Calculated properties

| Compound | Space group | Case | Theory | Remark | Result | measured |
|---|---|---|---|---|---|---|
| Ta2V3Si | P63/mmc | - | r²SCAN | - | average volume per atom 14.6 Å³/atom | - |
| Sr4Nb5O15 | C2/m | point defect V_{O}×, in the oxygen-rich limit | r²SCAN | - | E_f 6.56 eV | - |
| stannite Cu2ZnSiTe4 | I-42m | - | HSE | - | computed band-gap energy 1.12 eV | band gap = 1.47 eV (stannite, 300 K, direct) |
| Ba4InTaO8 | Cmmm | - | HSE | - | computed lowest direct bandgap 4.99 eV; computed band gap in the presence of spin-orbit coupling 4.86 eV | - |
| Pd2Pt5Zn | I4/mmm | - | r²SCAN | - | modulus of rigidity 72 GPa; Young's modulus (Y) 196 GPa | - |
| Ca2Ta2O7 | Imma | - | HSE | - | magnetization M 0.00 μB/atom | - |
| EuH2 | Pnma | (210) slab | r²SCAN | - | E_surf 0.78 J m⁻² | - |
| Cu8Ge8O7N8S | Cm | - | r²SCANh | - | formation enthalpy -0.57 eV/atom | - |
| AgCu2SbTe4 | I-42m | point defect H_{i} | r²SCAN+rVV10 | - | single-atom hydrogen binding energy in the host -0.74 eV; volume change on inserting one H atom 4.2 Å3; change in total magnetic moment of the cell on adding one H atom 0.00 μ_B | - |
| Zn5SeS4 | I-4m2 | - | HSE | - | computed lowest direct bandgap 2.96 eV; computed band gap in the presence of spin-orbit coupling 2.88 eV; ρ 4.31 g cm⁻³; energy above the lowest-energy combination of other phases 6 meV per atom | - |
| olivine-type LiScGeO4 | - | - | HSE | - | magnetization M 0.00 μB/atom | - |
| Hf7SiO16 | P1 | point defect Be_{i} | r²SCAN | - | volume change on inserting one Be atom 0.7 Å3; change in total magnetic moment of the cell on adding one Be atom 0.00 μ_B | - |
| ZrPt4Ga6 | P-6m2 | - | r²SCAN, harmonic | - | min. optical phonon freq. at Γ (DFT-r2SCAN, neg. if imag.) 44 cm^-1; r2SCAN maximum zone-center phonon frequency without the nonanalytic correction 228 cm^-1; min. cell-doubling phonon freq. (r2SCAN, imaginary as negative) 25 cm^-1; r²SCAN minimum phonon frequency (negative if imaginary, otherwise set to 0) 0 cm^-1; maximum phonon wavenumber at the r2SCAN level 246 cm^-1; r²SCAN mean phonon frequency 133 cm^-1 | - |
| fluorite-type CoSi2 | Fm-3m | - | r²SCAN | - | phonon-limited resistivity at 300 K along the most conductive direction (r2SCAN) 9.02 uOhm cm; ρ_max/ρ_min over crystal directions in r2SCAN 1.00; phonon-limited resistivity at 77 K from the Ziman formula (r2SCAN) 0.74 uOhm cm; phonon-limited (1/ρ)(dρ/dT) at T = 300 K from r2SCAN 0.419 % per K; τ_Drude (300 K, r2SCAN) 12.6 fs; Drude plasma frequency calculated with r2SCAN 6.55 eV | plasma energy = 5.8 eV (optical) |
| SnH4 | C2/c | - | rev-vdW-DF2 | - | formation enthalpy 0.27 eV/atom | - |
| Hf6CoGa2 | P-62m | (10-10) slab | r²SCAN | - | work function φ 4.06 eV | - |
| Sm2Pd2In | P4/mbm | - | r²SCAN | - | lowest antisite pair formation energy 1.49 eV | - |
| Mg16ZrSn8Ge7P32 | I-4 | (211) slab | r²SCAN | may be polar | E_surf 0.88 J m⁻² | - |
| BaMn2Ge2 | I4/mmm | - | r²SCAN | - | lowest antisite pair formation energy 2.49 eV | - |
| WZnAl2 | I4/mmm | (112) slab | RPBE | - | ΔE_H (RPBE) -0.56 eV; ΔE_N (RPBE) -1.26 eV; hydrogen adsorption energy minus nitrogen adsorption energy calculated with the RPBE functional 0.70 eV | - |
| Cs2NaSbCl6 double perovskite | Fm-3m | (110) surface | r²SCAN+rVV10 | - | E_surf 0.28 J m⁻² | - |
| PmNiGa3 | I4mm | - | r²SCAN | - | ρ 7.66 g cm⁻³; energy above the lowest-energy combination of other phases -7 meV per atom; DOS at E_F 0.41 per eV per atom | - |
| NaBC | P63/mmc | - | r²SCAN+rVV10 | - | average volume per atom 9.4 Å³/atom | - |
| Hf3BN2 | Immm | - | r²SCAN | - | ρ 12.88 g cm⁻³; energy above the lowest-energy combination of other phases 10 meV per atom; cohesive energy (E_coh) 7.38 eV/atom; DOS at E_F 0.21 per eV per atom | - |
| CaMo16O44 | R-3 | - | r²SCAN | - | K_0 43 GPa | - |
| Sr5Sb2O2 | Ima2 | Cu on Sr's site | r²SCAN+rVV10, against HSE06's band edges | - | E_A − E_V 0.20 eV; min(E_T − E_V, E_C − E_T) for the deepest defect level 0.20 eV | - |
| SmVO3 | Pnma | - | r²SCAN+U | - | free energy of adsorption ΔG_ads of OH -1.16 eV; overpotential for water oxidation to O₂ 1.85 V; reaction free energy of the OH* → O* step 0.26 eV; absolute deviation of ΔG_O − ΔG_OH from 1.6 eV 1.34 eV | - |
| Hf5Al3 | P63/mcm | - | r²SCAN | the magnetic order is undecided | magnetization M 0.07 μB/atom | - |
| NiV2S4 | P-3m1 | (0001) slab | r²SCAN+rVV10 | - | work function φ 6.02 eV | - |
| Y2Ni12Si7 | P-6 | (10-10) slab, spin polarisation off | r²SCAN | - | E_surf 1.75 J m⁻² | - |
| Li2ZrN2 | P-3m1 | - | HSE | - | computed lowest direct bandgap 3.54 eV; computed band gap in the presence of spin-orbit coupling 2.76 eV | - |
| Ba2PtIn3 | Cm | - | r²SCAN | - | modulus of rigidity 16 GPa; Young's modulus (Y) 41 GPa | - |